Calculated properties

We ran HSE06 on CsCl-type AgLa (Pm-3m, cubic) and found that its density of states within about 0.4 eV of the Fermi energy is 0.789 states/eV per atom.

We ran HSE06 on monoclinic ScKRbSbTe4 (P2/m, monoclinic) and found that its E_f is -1.0 eV/atom.

We ran r²SCAN on the (110) surface of Y2AuAg3 (P4mm) (5.2 Å film) and found that its surface energy is 1.0 J m⁻².

We ran r²SCAN on the (100) face of D023 Ag3Mg (I4/mmm, tetragonal) (8.1 Å thick film) and found that its average nearest-neighbour interatomic distance is 2.860 Å, its distance between the top and bottom atomic planes of the slab is 6.304 Å and its min. internuclear distance is 2.838 Å.

When the (100) face of tetragonal BeCN2 (I-4m2, tetragonal) (14.8 Å thick film) is calculated with HISS, the ionization potential is 7.3 eV.

When triclinic Cd3ZnZr8O2 (P1, triclinic) is calculated with r2SCAN+D3(BJ)-ATM (remark: doubtful: it includes the strain energy of another functional's geometry), the alloy formation enthalpy from the C2/m parent compounds Zr4Zn2O and Zr4Cd2O is 15.12 meV/atom.

We ran WC on the (100) surface of CaFeNiSi2 (I-4m2) (5.8 Å film) (remark: doubtful) and found that its work function φ is 3.7 eV.

We ran r2SCAN+D3(BJ) on monoclinic V2PdTe6 (C2/m, monoclinic) and found that its cell parameter a is 13.88 Å, its lattice constant b is 3.832 Å, its length of lattice vector c is 8.917 Å, its mass density is 6.979 g cm⁻³, its average nearest-neighbour interatomic distance is 2.669 Å and its lattice parameter β (conventional cell) is 102.2 °.